crystal	case	theory	remark	length of the shortest adsorbate-to-surface N-Ti bond [angstrom]
NH2 adsorbed on TiN(111), with a full layer of O in the places of the next N	coverage 1.08 per nm², intact	vdW-DF2	an idealized termination; a bond of the surface opens	1.91